## MnCo4Ni3 (space group P-4m2), -1.6% biaxial strain in the (100) plane
GGA-PBEsol results
cell parameter along the c axis: 6.832 Å
theoretical density: 9.300 g/cc
average nearest-neighbor distance ⟨dNN⟩: 2.408 Å
d_min(Co–first shell): 2.392 Å
longest Co bond length in the first coordination shell: 2.498 Å
strain along the (100) plane normal: 1.811 %

## rhombohedral PtSO (space group R3m, #160)
PBE+D3(BJ) results
remark: doubtful
cell parameter along the c axis: 15.61 Å

## MgFe2O4 (space group I41/amd), +1.6% biaxial strain in the (100) plane
GGA-PBEsol results
cell parameter along the c axis: 8.745 Å
theoretical density: 4.416 g/cc
average nearest-neighbor distance ⟨dNN⟩: 1.989 Å
d_min(Fe–first shell): 1.988 Å
longest Fe bond length in the first coordination shell: 2.079 Å
strain along the (100) plane normal: -1.448 %
measured: unstrained MgFe2O4 (cubic, Fd-3m): density = 4.52 g/cm³

## Ba2BiTaO6 (space group R-3), +3% biaxial strain in the (10-10) plane
GGA-PBEsol results
cell parameter along the c axis: 15.09 Å
theoretical density: 7.865 g/cc
average nearest-neighbor distance ⟨dNN⟩: 2.187 Å
d_min(Ta–first shell): 1.994 Å
longest Ta bond length in the first coordination shell: 2.015 Å
strain along the (10-10) plane normal: -3.423 %

## hexagonal AlBN2 (space group P-6m2, #187), at 1 gigapascals
PBE+D3(BJ) results
remark: doubtful
cell parameter along the c axis: 6.615 Å

## tetragonal SnCdO2 (space group P4mm, #99)
rev-vdW-DF2 results
remark: doubtful
cell parameter along the c axis: 4.411 Å

## tetragonal lead metastannate (PbSnO3) (space group P4mm, #99)
r²SCAN results
remark: doubtful
cell parameter along the c axis: 4.119 Å

## Pt4Ge3Si3 (space group P-6m2), +3% uniaxial strain along [11-20]
GGA-PBE results
cell parameter along the c axis: 12.31 Å
theoretical density: 10.32 g/cc
average nearest-neighbor distance ⟨dNN⟩: 2.525 Å
d_min(Pt–first shell): 2.473 Å
longest Pt bond length in the first coordination shell: 2.783 Å
strain averaged over the two transverse directions: -1.196 %

## KRbAu2O4 (space group Amm2), -1% biaxial strain in the (001) plane
GGA-PBEsol results
cell parameter along the c axis: 12.13 Å
theoretical density: 5.947 g/cc
d_min(Rb–first shell): 2.730 Å
longest Rb bond length in the first coordination shell: 2.892 Å
strain along the (001) plane normal: 0.784 %

## BaCaF4 (space group R-3m)
GGA-PBEsol results
remark: doubtful
cell parameter along the c axis: 20.00 Å

## rhombohedral Al2CTe (space group R3m, #160), -1% uniaxial deformation along [1-100]
GGA-PBEsol results
cell parameter along the c axis: 20.05 Å
theoretical density: 4.266 g/cc
average nearest-neighbor distance ⟨dNN⟩: 2.138 Å
d_min(Al–first shell): 1.934 Å
longest Al bond length in the first coordination shell: 2.105 Å
strain averaged over the two transverse directions: 0.212 %

## In5P4Sb (space group R3m), +1% biaxial strain in the (11-20) plane
GGA-PBEsol results
cell parameter along the c axis: 52.73 Å
theoretical density: 4.960 g/cc
average nearest-neighbor distance ⟨dNN⟩: 2.580 Å
d_min(Sb–first shell): 2.730 Å
longest Sb bond length in the first coordination shell: 2.836 Å
strain along the (11-20) plane normal: -0.817 %